Q: What does transition-state theory on optB88-vdW//r2SCAN+rVV10 (no better than guessing on published processes) give for the initial uptake of PH3 with no inhibitor on dimerized Ge(100) (2×1) with one Ge-H bond on every dimer atom vs. a-SiO<sub>2</sub> with [OH] = 4.1 nm⁻² (P<sub>prec</sub> = 10 Pa) (remark: r2SCAN+rVV10 missed its lab check on sticking probabilities; first steps on ideal surfaces, not a film's selectivity; one patch of a glass that a learned potential made; the limits are for a further step that takes 1 s or no time; the slab has a lower form; this approach missed its lab check on selectivity)?
A: The lower limit of log10 of the uptake rate on H-terminated Ge over that on SiO2 (400 °C) is 2.3, the lower limit of log10 of the uptake rate on H-terminated Ge over that on SiO2 (500 °C) is 1.6, the lower limit of log10 of the uptake rate on H-terminated Ge over that on SiO2 (600 °C) is 1.4, the upper limit of log10 of the uptake rate on H-terminated Ge over that on SiO2 (400 °C) is 10.6, the upper limit of log10 of the uptake rate on H-terminated Ge over that on SiO2 (500 °C) is 9.4 and the upper limit of log10 of the uptake rate on H-terminated Ge over that on SiO2 (600 °C) is 8.4.